Calculated properties

Within TASK, an As vacancy near the interface of pseudomorphic In<sub>0.5</sub>Ga<sub>0.5</sub>As on InP(001) (0.8 Å into In<sub>0.5</sub>Ga<sub>0.5</sub>As from interface 1, local environment 1 Ga + 3 In) (remark: one site in one model; shallow levels aren't counted) is found to have a stable charge state q at E<sub>F</sub> = E<sub>V</sub> (In<sub>0.5</sub>Ga<sub>0.5</sub>As) of 1 e and a charge state with the lowest formation energy for E<sub>F</sub> at the CBM of In<sub>0.5</sub>Ga<sub>0.5</sub>As of -1 e. Within hybrid DFT (HSE06), N at a regular As–As bond near the interface of Al<sub>2</sub>O<sub>3</sub> on In<sub>0.5</sub>Ga<sub>0.5</sub>As(001) with an As-terminated surface (1.2 Å beneath the top (001) surface of In<sub>0.5</sub>Ga<sub>0.5</sub>As, As-terminated, in contact with Al<sub>2</sub>O<sub>3</sub>, interface 1) (remark: one site in one model; shallow levels aren't counted; includes a wider rearrangement of the stack) is found to have a stable charge state q at E<sub>F</sub> = E<sub>V</sub> (In<sub>0.5</sub>Ga<sub>0.5</sub>As) of 1 e and a charge state with the lowest formation energy for E<sub>F</sub> at the CBM of In<sub>0.5</sub>Ga<sub>0.5</sub>As of -1 e.